Computed values

Calculations on Co2Ni2Ge3Si5 (Cm) with PBEsol yield a formation enthalpy of -0.39 eV atom⁻¹. With PET-OMAD-S (machine-learned potential), we obtain for a (110)-oriented HfAu₅ surface (C2/m, #12) (film thickness 14.4 Å) a surface formation energy of 1.48 J/m2.